Heusler MnPd₂Ge (No. 225), biaxially strained by +3% in the (001) plane | LDA | magnetic moment per atom 0.98 μB per atom; vs observed: unstrained MnPd2Ge (L21, Fm-3m): saturation moment per atom = 0.8 μB (spontaneous magnetisation at 4.2 or 5 K)
Mo2 N3 W1 (No. 187) | MACE-MPA-0 (machine-learned potential) | G_VRH 216.0 GPa | Hill Young's modulus EH 556.6 GPa | elastic stiffness c11 707.1 GPa | elastic stiffness c12 326.9 GPa | elastic stiffness c13 245.6 GPa | elastic stiffness c33 897.3 GPa
rhombohedral bismuth ferrite (No. 161), under 10 GPa pressure | PBE | relative volume change -8.061 %
Na2 O1 Se1 (No. 187), under 5 GPa pressure | HSE06@PBE | calculated lowest direct band-gap energy E_dir 1.259 eV
Al2 La1 O6 Sc1 (No. 44), under 1.5 GPa pressure | PBEsol | longest O bond length in the first coordination shell 2.136 angstrom | relative volume change -0.738 %
Al1 B3 N4 (No. 215) | RPBE | volume 7.2 Å³ per atom
C3 Si2 (No. 119), +1.2% [001] uniaxial strain | Tersoff (force field) | strain-induced change in total energy 1.879 meV/atom | σ_uniaxial (tensile > 0) 5.282 GPa
Au2CuSn3 (Cm), -3% biaxial strain in the (010) plane, other dimensions held | LDA (remark: doubtful) | D(E) averaged from about 0.4 eV below to about 0.4 eV above EF 0.349 states/eV per atom